DFT results

According to LDA, a (110)-oriented surface of orthorhombic SnSi3C2Ge2 in Fmm2 (9.8 Å thick film) has an EA of 4.56 eV.

At the r2SCAN level, the (11-20) surface of Cd2Hg2STe3 in R3m (6.7 Å film) shows an EA of 4.17 eV.

At the optB88-vdW level, a (11-20)-oriented surface of rhombohedral ZnSe in R3m (6.0 Å thick film) shows an EA of 3.51 eV. Measurements on ZnSe (cubic, F-43m) find an electron affinity of 4.09 eV.

According to HSE06, a sheet of Hf3TiSe8 has an EA of 5.08 eV.

According to HSE06, a (11-20)-oriented surface of hexagonal SrCuP in P-6m2 (6.1 Å thick film) has an EA of 2.89 eV.

According to HISS, a (11-20)-oriented surface of rhombohedral BaOsF6 in R-3m (11.3 Å thick film) has an EA of 4.61 eV.

According to HSE06+D3, an atomically thin sheet of monoclinic Hf3Zr2SSe9 in Cm (2-layer slab) has an EA of 4.94 eV.

According to SCAN, a (100)-oriented surface of tetragonal In2TeS4 in I4/m (14.5 Å thick film) has an EA of 4.59 eV.

According to LDA, an atomically thin sheet of trigonal PbZnSeTe in P3m1 (1 ML) has an EA of 4.64 eV.

At the r2SCAN level, the (001) surface of InNbO4 in P2/c (5.1 Å film) shows an EA of 4.06 eV.

According to optB88-vdW, an atomically thin sheet of orthorhombic MgTeMoO6 in P21212 (2-layer slab) has an EA of 5.06 eV.

According to LDA, the (100) surface of Ca2AsH in P4/nmm (8.7 Å film) has an EA of 2.07 eV.

According to r2SCAN, the (010) surface of InSb3Se6 in P21/m (8.2 Å film) has an EA of 4.05 eV.

At the WC level, a (10-11)-oriented surface of trigonal Ca3N2 in P-3m1 (8.9 Å thick film) shows an EA of 1.54 eV.

At the mTASK level, a (010)-oriented surface of orthorhombic RbHg2InTe4 in I222 (13.2 Å thick film) shows an EA of 3.04 eV.

According to r2SCAN, the (001) surface of CdSnO3 in Pnma (11.0 Å film) has an EA of 5.58 eV.

At the r2SCAN level, a (010)-oriented surface of monoclinic Na2US3 in C2/m (17.8 Å thick film) shows an EA of 3.87 eV.

At the HSE06 level, a (100)-oriented surface of monoclinic Ga3PAs2 in C2 (17.8 Å thick film) shows an EA of 3.89 eV.

According to HSE06, a (001)-oriented surface of orthorhombic TlO4Cl in Pnma (7.5 Å thick film) has an EA of 2.07 eV.

According to LDA, the (100) surface of α-V2O5 in Pmmn (5.3 Å film) has an EA of 6.12 eV. Experimentally, V2O5 (Pmmn) has an electron affinity of 6.46 eV.

According to r²SCAN+rVV10, an atomically thin sheet of monoclinic YHSe2 in P21/m (1 ML) has an EA of 4.06 eV.

At the r²SCAN+D3(BJ) level, a sheet of Zr2S3Se in Pmn21 (1 layer) shows an EA of 5.26 eV.

At the r2SCAN level, a (010)-oriented surface of monoclinic Mn2Ta2O7 in C2/m (8.9 Å thick film) (remark: not the ground state) shows an EA of 2.90 eV.

At the HISS level, a (110)-oriented surface of half-Heusler NaCdAs (4.6 Å thick film) shows an EA of 2.51 eV.